We ran mBEEF on tetragonal Sc2AuAl in P4/mmm and found that its electronic density of states near the Fermi level (within about 0.2 eV) is 0.559 states/eV per atom and its average Fermi velocity is 4.082 10⁵ m/s.